DFT results

- freestanding (001)-oriented tetragonal HfO2 (P42/nmc) thin film with a thickness of 6 cation layers, indexed on a 3.6 × 3.6 × 5.2 Å cell, with 2 × (O replaced by NH) on each face per 25 Å² cell: LDA on r2SCAN+rVV10 geometries (remark: not checked against measurements) ΔE_bulk of the parent phase relative to the m-phase (P21/c) 114.6 meV per cation